First-principles data

When a Si dangling bond (backed by three Si, a centre of the Pb family) with added H near the interface of SiO2 on Si0.75Ge0.25(110) pseudomorphic to Si (1.0 Å into the Si0.75Ge0.25 from interface 1) is calculated with HSE06 (remark: one site in one model), the net spin moment (charge state 0) is 0.00 μB.
When V_C near the 4H-SiC/SiO2 interface, SiO2 on both polar faces (0.6 Å into the 4H-SiC from interface 2, the C face, (000-1), of 4H-SiC against SiO2, at a site bonded to 4 Si) is calculated with HSE06 (remark: one site in one model), the net spin moment (charge state -1) is 1 μB, the shortest distance across the vacancy, Si-Si (charge state -1) is 2.39 Å and the largest Hirshfeld spin of one atom, on Si (charge state -1) is 0.24 μB.
We ran HSE06 on near-interfacial V_O defect with one F atom added, a-SiO2 on a-InGaZnO4 (3.3 Å into the amorphous InGaZnO4 from interface 1) (remark: one site in one model) and found that its net spin moment (charge state +1) is 0.00 μB, its length of the F atom's shortest bond, to Ga (charge state +1) is 2.014 Å and its intrinsic atomic orbital (IAO) charge of the F atom (charge state +1) is -0.56 e.
When near-interface oxygen vacancy in a-ZrO2/a-Al2O3 (5.4 Å into the amorphous ZrO2 from interface 1, at a site bonded to 3 Zr) is calculated with HSE06 (remark: one site in one model), the net spin moment (charge state +1) is 1 μB, the shortest distance across the vacancy, Zr-Zr (charge state +1) is 3.46 Å and the largest Hirshfeld spin of one atom, on Zr (charge state +1) is 0.33 μB.
We ran HSE06 on interstitial O near the interface of amorphous HfO2 on amorphous SiO2 (0.3 Å into the amorphous HfO2 from interface 2, bonded to 2 O at charge +2, bonded to 1 Hf + 1 Si at charge -2) (remark: one site in one model) and found that its net spin moment (charge state 0) is 0.00 μB, its length of the O atom's shortest bond, to O (charge state 0) is 1.442 Å and its intrinsic atomic orbital (IAO) charge of the O atom (charge state 0) is -0.44 e.
When H interstitial near the Ge(001) interface with GeO2 (6.3 Å into the Ge from interface 1, bonded to 2 Ge at charge +1, bonded to 1 Ge at charge -1) is calculated with HSE06 (remark: one site in one model), the net spin moment (charge state 0) is 1 μB, the length of the H atom's shortest bond, to Ge (charge state 0) is 1.626 Å, the intrinsic atomic orbital (IAO) charge of the H atom (charge state 0) is -0.11 e and the largest Hirshfeld spin of one atom, on Ge (charge state 0) is 0.25 μB.
We ran HSE06 on near-interfacial V_O defect with one H atom added, a-HfO2 on a-InGaZn4O7 (2.7 Å into the amorphous InGaZn4O7 from interface 1) (remark: one site in one model; the passivant doesn't stay bonded at the defect) and found that its net spin moment (charge state +3) is 0.00 μB, its length of the H atom's shortest bond, to O (charge state +3) is 0.965 Å and its intrinsic atomic orbital (IAO) charge of the H atom (charge state +3) is 0.38 e.
We ran HSE06 on the near-interface arsenic dangling bond (backed by two gallium atoms and one aluminum atom) in a stack of Al2O3 on arsenic-terminated GaAs(001) (1.0 Å into the GaAs from interface 2, the lower As-terminated (001) face of GaAs against Al2O3) (remark: one site in one model) and found that its net spin moment (charge state +1) is 0.00 μB, its length of the As atom's shortest bond, to As (charge state +1) is 2.483 Å and its intrinsic atomic orbital (IAO) charge of the As atom (charge state +1) is -0.08 e.
When one C atom on free-standing monolayer h-BN with a divacancy (at the transition state for passing through) is calculated with HSE06-D3(BJ) on r²SCAN+rVV10 geometries (remark: the top is a crossing of two spin states, not a saddle), the net spin moment is 2 μB and the calculated gap between the filled and empty levels at Γ (in a periodic sheet of 70 atoms) is 1.35 eV.
When the vanadium-on-zirconium defect in a suspended monolayer of 1T-ZrS2 is calculated with HSE06 (remark: such sites, shapes and spins missed their lab check), the net spin moment (charge 0) is 1 μB, the distance from the V atom to its nearest neighbour, S (charge 0) is 2.38 Å, the Bader charge of the V atom (charge 0) is 1.73 e, the net spin moment (charge -1) is 2 μB, the distance from the V atom to its nearest neighbour, S (charge -1) is 2.49 Å and the Bader charge of the V atom (charge -1) is 1.60 e.
When an O vacancy near the interface of amorphous HfO2 on monolayer WS2 (6.1 Å into the amorphous HfO2 from interface 1, at a site bonded to 3 Hf) is calculated with HSE06+D3(BJ) (remark: one site in one model), the net spin moment (charge state +1) is 1 μB, the shortest distance across the vacancy, Hf-Hf (charge state +1) is 3.74 Å and the largest Hirshfeld spin of one atom, on Hf (charge state +1) is 0.34 μB.
We ran HSE06 on indium substituting for tin in a free-standing black-phosphorus-like puckered SnSe monolayer (remark: such sites, shapes and spins missed their lab check) and found that its net spin moment (charge +1) is 0.0 μB, its distance from the In atom to its nearest neighbour, Se (charge +1) is 2.60 Å, its Bader charge of the In atom (charge +1) is 1.15 e, its net spin moment (charge 0) is 1 μB, its distance from the In atom to its nearest neighbour, Se (charge 0) is 2.69 Å and its Bader charge of the In atom (charge 0) is 0.86 e.
We ran r²SCAN+rVV10 on one Ar atom on free-standing graphene with a divacancy whose 4 rim atoms are replaced by N (in its physisorption well) and found that its net spin moment is 0.00 μB.
We ran HSE06 on Ge on Zn's site with added H near the interface of amorphous Al2O3 on amorphous InGaZn4O7 (2.3 Å into the amorphous InGaZn4O7 from interface 1) (remark: one site in one model; its depth differs with its charge) and found that its net spin moment (charge state +3) is 0.00 μB.
We ran HSE06 on a double S vacancy on adjacent sites of the same plane in free-standing monolayer 1T-HfS2 (remark: the spin is unsure; such sites, shapes and spins missed their lab check) and found that its net spin moment (charge +2) is 0.0 μB.
We ran HSE06 on an N vacancy near the interface of SiO2 on Si3N4 (5.8 Å into the amorphous Si3N4 from interface 1, at a site bonded to 3 Si) (remark: one site in one model) and found that its net spin moment (charge state +3) is 0.00 μB and its shortest distance across the vacancy, Si-Si (charge state +3) is 2.36 Å.